Task: estimate the r²SCAN+rVV10 result for Pnma dicobalt silicide (001) on a P-4m2 AlInP2 (100) [zincblende (110)] substrate.
Answer: minimum interfacial distance 2.15 Å and interfacial dipole shift -0.28 eV

Q: What does r²SCAN+rVV10 give for Fm-3m nickel (110) on a F-43m silicon carbide (110) substrate?
A: The minimum interfacial distance is 1.95 Å and the interfacial dipole shift is -0.97 eV.

Task: estimate the r²SCAN+rVV10 result for Fm-3m lutetium monosulfide (100) on a F-43m silicon carbide (100) substrate.
Answer: minimum interfacial distance 2.14 Å

Q: What does r²SCAN+rVV10 give for P-3m1 silicon ditelluride (01-11) on a Pbam lead zirconate (011) substrate?
A: The minimum interfacial distance is 1.59 Å and the interfacial dipole shift is -0.27 eV.

Q: What does r²SCAN+rVV10 give for Pnma PdSi(011) on P-4m2 Si3Ge(110) [diamond structure (100)]?
A: The minimum interfacial distance is 2.35 Å and the interfacial dipole shift is 0.15 eV.

Task: estimate the r²SCAN+rVV10 result for P-3m1 silver subfluoride (10-10) on a Fm-3m neodymium nitride (100) substrate.
Answer: minimum interfacial distance 2.15 Å and interfacial dipole shift 1.65 eV

Q: What does r²SCAN+rVV10 give for I4/mcm copper dialuminide (101) on a Fm-3m scandium nitride (100) substrate?
A: The minimum interfacial distance is 1.90 Å and the interfacial dipole shift is 1.59 eV.

Task: estimate the r²SCAN+rVV10 result for P2_13 PtAl (100) on an Ia-3 holmium oxide (100) substrate.
Answer: minimum interfacial distance 1.75 Å and interfacial dipole shift 0.54 eV

Task: estimate the r²SCAN+rVV10 result for Cmcm Nb2B3 (010) on a Pm-3m strontium titanate (110) substrate.
Answer: minimum interfacial distance 1.94 Å and interfacial dipole shift 0.01 eV

Task: estimate the r²SCAN+rVV10 result for P-3m1 nickel ditelluride (0001) on a Fd-3m silicon (111) substrate.
Answer: minimum interfacial distance 2.61 Å

Q: What does r²SCAN+rVV10 give for Pm-3m scandium trialuminide (100) on a Pnma BaCu2S2 (100) substrate?
A: The minimum interfacial distance is 2.31 Å and the interfacial dipole shift is -1.09 eV.

Task: estimate the r²SCAN+rVV10 result for I4/m Nb5Te4 (110) on a R-3c lanthanum aluminate (10-14) substrate.
Answer: minimum interfacial distance 2.24 Å and interfacial dipole shift 0.34 eV